Computed values

Q: What does HISS+SOC give for Al4GaAs5 (space group Imm2)?
A: The theoretical smallest direct gap is 2.388 eV and the hole mass (harmonic mean over directions) is 0.240 m_e.

Task: estimate the r2SCAN result for cubic Hf3N4.
Answer: formation energy -1.8 eV per atom

Q: What does rSCAN give for K2BeGeTe4 (space group I-4) (+3% biaxial (001) strain at constant perpendicular cell length)?
A: The energy relative to the unstrained cell is 11.37 meV/atom and the mean in-plane stress, positive in tension is 1.723 GPa.

Task: estimate the PBEsol result for ZrV5Sn2 (space group P-4m2) (remark: without LO-TO splitting).
Answer: highest zone-center phonon 280 cm⁻¹

Q: What does HISS give for Zr3SnO (space group Pm-3m)?
A: The lowest optical phonon at the zone centre (negative if imaginary) is 76.56 cm⁻¹.

Task: estimate the r2SCAN result for BaTlSe6I (space group P-6m2).
Answer: volume 37 Å³ per atom

Task: estimate the r²SCAN+D3(BJ) result for HgPSeS2 (space group C2/m).
Answer: volume 24 Å³ per atom

Q: What does rVV10 give for Ti4S5Te3 (space group P3m1)?
A: The lowest optical phonon at the zone centre (negative if imaginary) is 14.66 cm⁻¹.

Task: estimate the CHGNet 0.3.0 (machine-learned potential) result for IrN2 (space group P21/c) (-2.4% biaxial strain in the (010) plane) (remark: doubtful).
Answer: energy relative to the unstrained cell 16.78 meV/atom and mean in-plane stress, positive in tension -14.03 GPa

Q: What does r2SCAN give for YAgAl (space group P-62m)?
A: The resistivity from phonons at 300 K (in the basal plane) is 39.14 μΩ cm, the resistivity from phonons at 300 K (along c) is 26.24 μΩ cm, the electron-phonon coupling constant λ is 0.410 and the electrons' mean free path at 300 K is 5.172 nm.

Q: What does DD-r²SCANH give for Li2CdSiSe2STe (space group Cm) (+2.4% (001) biaxial strain)?
A: The theoretical smallest direct gap is 3.032 eV.

Q: What does PBEsol give for KLiF2 (space group C2/m)?
A: The volume is 14 Å³ per atom.

Task: estimate the HSE06 result for K4Pt2S2TeSe (space group Cm) (remark: doubtful).
Answer: hole mass (harmonic mean over directions) 1.588 m_e

Task: estimate the optB88-vdW result for Li2ZnSiS4 (space group I-4).
Answer: formation energy -1.2 eV per atom

Task: estimate the HSE06 result for SrCaSc4O8 (space group F-43m).
Answer: theoretical band gap 5.4 eV

Q: What does optB86b-vdW give for SrGaSb (space group P3m1)?
A: The volume is 29 Å³ per atom.